GGA-PBE predicts that a N atom occupying an O lattice site (site 2 of 4) in Li4SiO4 (lithium orthosilicate) in P-1, no. 2 (1 in 16) has a ΔE_sub of 5.57 eV. LDA predicts that an As atom occupying a Ge lattice site in Ru4GeSi3 in R3, no. 146 (1 in 4) (remark: doubtful: it includes the strain energy of another functional's geometry) has a ΔE_sub of 0.58 eV. MACE-MPA-0+D3(BJ) (machine-learned potential) predicts that a Sb atom occupying a S lattice site (site 1 of 4) in CdZn2S2Te in P3m1, no. 156 (1 in 12) has a ΔE_sub of 2.00 eV. GGA-PBEsol gives a W atom occupying a Hf lattice site (next to 2 C and 4 N) in Hf3C2N in I4/mmm, no. 139 (1 in 15) a ΔE_sub of 3.27 eV.